Computed values

Within MACE-MPA-0 (machine-learned potential), YPdZn4 in R3m (remark: without LO-TO splitting) is found to have a highest zone-center phonon of 251 cm⁻¹.
Nb6Pt3CuNi2 in C2/m (pressurized to 20 GPa) was studied in PET-OMAD-S (machine-learned potential) (remark: without LO-TO splitting), where its highest zone-center phonon equals 304 cm⁻¹.
Within DFT (PBEsol), YIn2AlN4 in Cmmm (remark: without LO-TO splitting) is found to have a highest zone-center phonon of 597 cm⁻¹.
Ga3AlP2As2 in Pmm2 (at 1 GPa) was studied in DFT (PBEsol) (remark: without LO-TO splitting), where its highest zone-center phonon equals 425 cm⁻¹.